DFT-HSE06 gives ordered Cs0.75K0.25Au (P4/mmm) a calculated band gap of 0.4 eV.

GW (G₀W₀@r2SCAN) gives BeGeP2 (I-42d) (start: r²SCAN) a calculated band gap of 1.8 eV.